Computed values

Q: What does HSE06 give for Ge on As's site in In3AlAs4 in P-43m (an ordered alloy)?
A: The shortest Ge–Al bond length, q = 0 is 2.47 Å and the distance of the Ge atom from the lattice site, charge 0 is 0.10 Å.